DFT results

PBEsol run on Si3C2Ge (Pmm2), +1.6% isotropic strain within the (010) plane (remark: doubtful: the k-mesh, or the interpolation on it, may be too coarse) finished: longest center-to-vertex distance in the Ge coordination polyhedron = 2.401 Å, out-of-plane strain normal to (010) = -1.140 %
r²SCAN run on MnLi2N2 (P-3m1) finished: largest atomic spin magnetic moment = 2.679 μ_B
PBE run on In2Ge2O7 (indium digermanate) (Fd-3m), +1% isotropic strain within the (110) plane (remark: doubtful) finished: mh* (harmonic average over directions) = 1.853 m0
Tersoff (force field) run on Ge (P43212) finished: lowest zone-centre optic mode frequency (negative when imaginary) = 53.02 1/cm
PBEsol run on CsCuBr3 (P63/mmc) (remark: doubtful) finished: average DOS within approximately ±0.2 eV of the Fermi level = 0.846 states/eV per atom, spin polarization P close to the Fermi level = -37.61 %
PBEsol run on Sn2CGe (P63mc), +2% isotropic strain within the (0001) plane finished: theoretical E_gap = 0.00 eV
rev-vdW-DF2 run on CuCdO2 (P4/mmm) finished: ρ = 7.385 g cm⁻³, mean nearest-neighbour (NN) spacing = 2.071 Å, lattice parameter a = 3.864 Å, cell length c = 3.131 Å, ⟨dNN⟩ (Cu site, 4-fold coordination) = 1.932 Å
PBE run on BaCo2AsPO8 (R3), -1% biaxial strain in the (0001) plane (remark: doubtful) finished: average DOS within approximately ±0.4 eV of the Fermi level = 0.316 states/eV per atom, spin polarization P close to the Fermi level = -99.49 %